DFT results

hexagonal Ba4Al3Ge5 (P-6m2, hexagonal), (0001) slab, Ba termination above 2 Ge by DFT-r2SCAN → electron work function 2.97 eV